Calculated properties

Within PBE with harmonic transition-state theory and trapping, H in W with 10 ppm vacancies at 480 °C is found to have a log10(D_app [m²/s]) of -12.22. dissolved hydrogen in copper containing 50 parts per million titanium and held at 141 °C and −1.5 GPa was studied in PBE with harmonic transition-state theory and trapping (remark: positive pressure is hydrostatic tension), where its log10(D_app [m²/s]) equals -10.87 and its log10 of the permeation coefficient in mol/(m·s·√Pa) equals -17.06. Within PBE with harmonic transition-state theory and trapping, H in Rh with 1000 ppm Ti at 136 °C and +1.5 GPa (remark: positive pressure is hydrostatic tension) is found to have a log10(D_app [m²/s]) of -12.14 and a log10 of the permeation coefficient in mol/(m·s·√Pa) of -14.89. H in Mo–1000 ppm Sc at 150 °C was studied in PBE with harmonic transition-state theory and trapping, where its log10(D_app [m²/s]) equals -9.419. H in Rh with 25 ppm Ir at 150 °C and −1 GPa was studied in PBE with harmonic transition-state theory and trapping (remark: positive pressure is hydrostatic tension), where its log10(D_app [m²/s]) equals -12.18. Within PBE with harmonic transition-state theory and trapping, H in W–10 ppm Ti at 295 °C is found to have a log10(D_app [m²/s]) of -8.456 and a log10 of the permeation coefficient in mol/(m·s·√Pa) of -17.60.